First-principles data

| crystal | space group | system | method | result |
|---|---|---|---|---|
| Hg2MnZnS2Se2 | P1 | -1.5% biaxial strain in the (001) plane | DFT (r2SCAN) | net magnetic moment μ 0.00 Bohr magnetons per atom |
| monoclinic NaLi₃Be₂Te₂S₂ | Cm | - | DFT-PBEsol | V/N 18.9 A^3/atom |